Computed values

## TlPd6Mg (I4mm)
r²SCAN results
magnetic moment per atom: 0.0 μB per atom

## Pd5P2 (C2/c)
r²SCAN results
magnetic moment per atom: 0.0 μB per atom

## Ga2CaS4 (P21/c)
HSE06 results
magnetic moment per atom: 0.0 μB per atom

## NiTm2BaO5 (Pnma)
r²SCAN results
remark: 4f moments left out
magnetic moment per atom: 0.0 μB per atom